First-principles data

According to DFT (r2SCAN), Bi3CaO6 (space group R-3) has an imaginary dielectric function ε_2 (interband only) at 0.5 eV of 0.67, an imaginary dielectric function ε_2 (interband only) at 0.75 eV of 0.87, an imaginary dielectric function ε_2 (interband only) at 1 eV of 1.3, an imaginary dielectric function ε_2 (interband only) at 1.25 eV of 1.6, an imaginary dielectric function ε_2 (interband only) at 1.5 eV of 0.68 and an imaginary dielectric function ε_2 (interband only) at 2 eV of 1.1.
According to r2SCAN+rVV10, PtY8P3Te4 (space group R-3m) has a magnetic moment of 0.07 μB/atom.
At the r2SCAN+rVV10 level, Al2Ba3Se6 (space group C2/c) shows a principal EFG component V_zz at the Al site of 1.52 ×10²¹ V/m², an asymmetry parameter of the electric field gradient at Al of 0.95, an Al quadrupolar coupling magnitude of 5.40 MHz and a highest-frequency Al NQR line of 1.44 MHz.
At the r2SCAN+rVV10 level, La6PSe2S3 (space group C2/m) shows a density of states at the Fermi energy of 0.50 per eV per atom.